Calculated properties

Calculations on the reaction OH* + BuNH2 → C4H10N* + H2O (BuNH2 = butylamine) on methylated a-SiO₂ representing SiOCH, with surface densities of 2.8 nm⁻² for Si-CH₃ and 1.4 nm⁻² for OH (10 Pa gas pressure, 1.45 nm² cell) with transition-state theory on optB88-vdW//r²SCAN+rVV10 (remark: r2SCAN+rVV10 missed its lab check on sticking probabilities; one patch of a glass that a learned potential made; the slab may have a lower form) yield an activation energy for reaction out of the adsorbed state from the Arrhenius equation at 250 °C of 1.48 eV, a decadic logarithm of the rate coefficient in s⁻¹ for reaction out of the adsorbed state at 250 °C of -1.8, a decadic logarithm of the reverse reaction rate constant, k in s⁻¹, at 250 °C of 4.3 and a log10 of the reactive sticking coefficient at 250 °C of -8.7.